titanium monosilicide (TiSi) in Cmmm, No. 65 by revPBE (remark: doubtful: it includes the strain energy of another functional's geometry) => ΔEf -0.50 eV/atom; vs observed: TiSi (orthorhombic, Pnma): formation enthalpy = -39.2 kcal/mol, or -0.85 eV/atom
Cd₃S₂Te in P3m1, No. 156, Bi_Te defect, under -3% of biaxial strain in the (0001) plane (on the ordered crystal's own axes), 1 in 4 by DFT-LDA (remark: doubtful: the moment doesn't fit the electron count, so bands are partly filled on this k-mesh) => net magnetic moment of the simulation cell (spin only) 0.666 μ_B, largest single-site spin moment (m_max) 0.173 μ_B
body-centered cubic molybdenum(111), 7.2 Å film by DFT (PBE) => D(E) averaged from about 0.2 eV below to about 0.2 eV above EF 0.946 states/eV per atom
2H-WSSe in P6₃mc, No. 186, two-dimensional crystal, 3 layers by vdW-DF-cx => cleaving energy 0.46 J/m^2
beta-MoSi2 in P6222, neutral Si vacancy, 27-atom cell, Si-rich by MACE-MPA-0 (machine-learned potential) => E_form 1.42 eV
LuSH in P4/nmm, No. 129, V_S[0] defect, 24-atom cell, from the pure elements by RPBE (remark: doubtful: it includes the strain energy of another functional's geometry) => E_form 3.29 eV
NbWS₄ in P6̄m2, No. 187, Sb_Nb defect, 1 in 4 by DFT-LDA => D(E) averaged from about 0.4 eV below to about 0.4 eV above EF 0.249 states/eV per atom
Ru₂Al₃(001) in I4/mmm, No. 139, 21.4 Å film by DFT (PBEsol) => E_vac − EF 3.31 eV
Hf2CSn MAX phase in P63/mmc, Pb substituting for Sn, 25% Pb by SCAN => D(E) averaged from about 0.4 eV below to about 0.4 eV above EF 0.345 states/eV per atom
SnGeSi₄O₁₂ in C2, No. 5 by MACE-MPA-0 (machine-learned potential) => ΔEf -2.51 eV/atom
MnSnO₄ in P2/m, No. 10, V_Mn[0] defect, 24-atom cell by BLYP => net magnetic moment of the simulation cell (spin only) 5 μ_B, largest single-site spin moment (m_max) 2.531 μ_B
MnFe2Ni3 in P2/m by DFT (PBEsol) => a-axis length 4.318 angstrom, length of lattice vector b 2.463 angstrom, cell parameter along the c axis 6.081 angstrom, mass density 8.802 g/cc, mean nearest-neighbour distance 2.449 angstrom, β (conventional cell) 90.62 deg